HSE06 hybrid DFT predicts that the (101̄0) facet of molybdenum nitride MoN₂ (#187) (outermost layer Mo, subsurface 2 N, from the bulk band edges) has a conduction band minimum below the vacuum level of 3.49 eV.
HSE06 hybrid DFT gives an Ag2 O3 Si1(010) slab (#19) (outermost layer Ag, subsurface O and AgSi, from the bulk band edges) a conduction band minimum below the vacuum level of 4.79 eV.
r2SCAN meta-GGA gives a Cu3 P1 Se4(100) slab (#31) (outermost layer Cu₂Se₂, subsurface CuPSe₂, from the bulk band edges) a conduction band minimum below the vacuum level of 5.20 eV.
r²SCAN+rVV10 gives an As1 Ge1 Te3(101̄2) slab (#162) (outermost layer Te, subsurface Te, GeAs, Te and Te, from the bulk band edges) a conduction band minimum below the vacuum level of 4.37 eV.
r²SCAN+rVV10 gives an As3 Cd2 Ge2 P1(111̄) slab (#5) (outermost layer As, subsurface CdGe, from the bulk band edges) a conduction band minimum below the vacuum level of 4.66 eV.
HSE06 hybrid DFT predicts that the (010) facet of barium aluminum oxide Ba₂Al₆O₁₁ (#58) (outermost layer Ba, subsurface 2 O, from the bulk band edges) has a conduction band minimum below the vacuum level of -1.31 eV.
r²SCAN+rVV10 predicts that the (30-1) surface of As2O3 (P21) (ending in O over O and AsO, from the bulk band edges) has a conduction band minimum below the vacuum level of 2.67 eV.
HSE06 hybrid DFT predicts that a Bi1 Ca4 O1 Sb1(101) slab (#107) (outermost layer a half-occupied layer of CaO, subsurface Ca, from the bulk band edges) has a conduction band minimum below the vacuum level of 1.48 eV.
r2SCAN meta-GGA gives a monoclinic Ca₂Nb₂O₇(101̄) slab (outermost layer O, subsurface O and Ca, from the bulk band edges) a conduction band minimum below the vacuum level of 3.38 eV.
HSE06 hybrid DFT gives a kesterite Cu₂BeSnSe₄(110) slab (outermost layer a half-occupied layer of Se, subsurface CuBe, from the bulk band edges) a conduction band minimum below the vacuum level of 4.97 eV.
r²SCAN+rVV10 gives a Ca6 Se1 Te5(010) slab (#12) (outermost layer Ca₂Te₂, subsurface Ca₂TeSe, from the bulk band edges) a conduction band minimum below the vacuum level of 3.13 eV.
r2SCAN meta-GGA predicts that an As1 Cd2 P3 Si2(100) slab (#5) (outermost layer a half-occupied layer of P, subsurface CdSi, from the bulk band edges) has a conduction band minimum below the vacuum level of 4.22 eV.
HSE06 hybrid DFT predicts that the (101) surface of K2VO2F3 (Pnma) (ending in 2 O over K, from the bulk band edges) has a conduction band minimum below the vacuum level of 2.54 eV.
r²SCAN+rVV10 gives the (0001) surface of ScSb3Te6 (R-3m) (ending in Te over 3 Te, from the bulk band edges) a conduction band minimum below the vacuum level of 4.49 eV.
r2SCAN meta-GGA gives a C1 Cd1 N2(011̄2) slab (#166) (outermost layer N, subsurface CdC, from the bulk band edges) a conduction band minimum below the vacuum level of 2.48 eV.
HSE06 hybrid DFT gives a C₁₈H₁₀CuN₄O₄(011̄) slab (#2) (outermost layer H (out of CuCONH), subsurface CH, CH (out of C₂H), C (out of C₂H), N, C, CuCON (out of CuCONH) and C, from the bulk band edges) a conduction band minimum below the vacuum level of 2.94 eV.
HSE06 hybrid DFT predicts that the (100) surface of beta-AgVO3 (Cm) (ending in half a plane of Ag over O, from the bulk band edges) has a conduction band minimum below the vacuum level of 4.57 eV.
r2SCAN meta-GGA gives the (101̄1) facet of titanium iron nickel antimonide Ti₂FeNiSb₂ (#160) (outermost layer Ni, subsurface Sb, from the bulk band edges) a conduction band minimum below the vacuum level of 3.32 eV.
r2SCAN meta-GGA gives the (101̄4) facet of sodium thulium sulfide NaTmS₂ (#166) (outermost layer S, subsurface NaTm, from the bulk band edges) (remark: 4f levels left out) a conduction band minimum below the vacuum level of 2.76 eV.
r2SCAN meta-GGA gives a Ge3 N4(310) slab (#220) (outermost layer 2 Ge, subsurface N, from the bulk band edges) a conduction band minimum below the vacuum level of 3.75 eV.
r2SCAN meta-GGA gives an As1 Be1 P1 Sn1(010) slab (#9) (outermost layer As, subsurface Sn, from the bulk band edges) a conduction band minimum below the vacuum level of 4.13 eV.
r2SCAN meta-GGA predicts that the (100) facet of scandium tin tantalum oxide ScSnTaO₆ (#102) (outermost layer 3 O, subsurface ScSnTa, from the bulk band edges) has a conduction band minimum below the vacuum level of 4.97 eV.
HSE06 hybrid DFT predicts that a H2 K1 N1 O3 S1(100) slab (#57) (outermost layer O, subsurface S, from the bulk band edges) has a conduction band minimum below the vacuum level of 1.89 eV.
HSE06 hybrid DFT predicts that the (0001) surface of WSe2 (P63mc) (ending in Se over W, Se and Se, from the bulk band edges) has a conduction band minimum below the vacuum level of 3.71 eV. In experiments on WSe2 (P63/mmc), the electron affinity is 4 eV (n-type).
r2SCAN meta-GGA predicts that a stannite-type Ag₂FeSnS₄(110) slab (outermost layer FeSnS₂, subsurface Ag₂S₂, from the bulk band edges) has a conduction band minimum below the vacuum level of 5.26 eV.
HSE06 hybrid DFT predicts that a Mg1 O12 P3 Ti2(112̄6) slab (#167) (outermost layer O (out of 4 O), subsurface 2 O, O (out of P₂O), 2 Ti, PO₃, a half-occupied layer of Mg, 2 P (out of P₂O), 3 O (out of 4 O) and O, from the bulk band edges) has a conduction band minimum below the vacuum level of 4.88 eV.
HSE06 hybrid DFT gives the (01-15) surface of AuGaO2 (R-3m) (ending in half a plane of Au over O, from the bulk band edges) a conduction band minimum below the vacuum level of 4.22 eV.
HSE06 hybrid DFT gives an As1 Cu3 S4(010) slab (#31) (outermost layer CuAsS₂, subsurface Cu₂S₂, from the bulk band edges) a conduction band minimum below the vacuum level of 5.04 eV.
HSE06 hybrid DFT predicts that a skutterudite Rh₂Ge₃Se₃(112̄0) slab (outermost layer a half-occupied layer of Rh₄Ge₂Se₂, subsurface Ge₂Se₂, from the bulk band edges) has a conduction band minimum below the vacuum level of 3.74 eV.
r2SCAN meta-GGA gives the (0001) facet of barium indium aluminum oxide Ba₂InAlO₅ (#194) (outermost layer BaO, subsurface Al, from the bulk band edges) a conduction band minimum below the vacuum level of 2.26 eV.
r2SCAN meta-GGA predicts that the (110) surface of beta-PtO2 (Pnnm) (ending in O over O and 2 Pt, from the bulk band edges) has a conduction band minimum below the vacuum level of 6.66 eV.
HSE06 hybrid DFT predicts that an Ag3 In1 O8 P2(112) slab (#12) (outermost layer O, subsurface O, O and O, from the bulk band edges) has a conduction band minimum below the vacuum level of 3.90 eV.